Calculated properties

r2SCAN + SOC gives InMgYS4 (space group #74) (remark: The undoped crystal's own electrons and holes change the coefficient by 10 μV/K or more up to 10¹⁸ per cm³ at 900 K, and the second set's often at heavier doping and lower temperature too. Those values hang on the gap, and on giving electrons and holes the same relaxation time. r2SCAN usually makes a gap too narrow. HSE06 gives these bands a gap of 1.69 eV) a σ_aa/τ at zero doping and T = 600 K of 6.1e-05 ×10¹⁸ per Ω m s, a σ_aa/τ at zero doping and T = 900 K of 0.0056 ×10¹⁸ per Ω m s, an intrinsic b-axis conductivity per unit relaxation time (σ_b/τ) at T = 600 K of 5.4e-05 ×10¹⁸ per Ω m s, an intrinsic b-axis conductivity per unit relaxation time (σ_b/τ) at T = 900 K of 0.0048 ×10¹⁸ per Ω m s, an intrinsic electrical conductivity in the c direction divided by the relaxation time at 600 K of 5.7e-05 ×10¹⁸ per Ω m s and an intrinsic electrical conductivity in the c direction divided by the relaxation time at 900 K of 0.0051 ×10¹⁸ per Ω m s. r2SCAN+rVV10 gives tetragonal FeS a S11 + S12 at 0 K of 9.06 1/TPa, a 0 K compliance matrix element S13 of -5.00 1/TPa and a 0 K compliance matrix element S33 of 41.5 1/TPa. r2SCAN predicts that SrSi7P10 (space group P1) has a Kurtz–Perry effective second-harmonic generation coefficient d_KP of 85.4 pm/V, a d_max for E(2ω) ∥ E(ω) of 160 pm/V and a Miller coefficient of 0.111 pm/V. r2SCAN predicts that Ga5P3Se3 (space group #25) (remark: signs depend on the cell's orientation) has a piezoelectric matrix element d15 (strain-charge form) of 4.1 pC/N, a piezoelectric matrix element d24 (strain-charge form) of 3.2 pC/N, a piezoelectric matrix element d31 (strain-charge form) of 1.1 pC/N, a piezoelectric matrix element d32 (strain-charge form) of 0.5 pC/N and a piezoelectric matrix element d33 (strain-charge form) of -0.3 pC/N. r2SCAN predicts that NbTaLi2O4 (space group #187) (remark: without LO-TO splitting) has a highest phonon wavenumber at q = 0 (without LO–TO splitting) of 707 cm⁻¹. r2SCAN+rVV10 and r2SCAN predicts that MoP2O8 (space group #18) has an elastic constant C11 of 188 GPa, an elastic constant C12 of 47.8 GPa, an elastic constant C13 of 8.9 GPa, an elastic constant C22 of 118 GPa, an elastic constant C23 of 22.1 GPa and an elastic constant C33 of 64.7 GPa. r2SCAN predicts that HfO2 (space group #61) (temp. 300 K) has a frequency below which phonons contribute 50% of κ_L in 100 nm grains of 97 cm⁻¹ and a frequency below which phonons contribute 90% of κ_L in 100 nm grains of 363 cm⁻¹. r2SCAN gives Sn2Ca6NH (space group #225) a maximum phonon wavenumber of 750 cm⁻¹, a frequency of the highest longitudinal optical (LO) mode at the Γ point of 750 cm⁻¹, an average phonon frequency of 235 cm⁻¹, a Debye characteristic temperature from the first moment of the phonon spectrum of 451 K, a widest phononic band gap of 269 cm⁻¹ and a ZPVE of 43.7 meV/atom.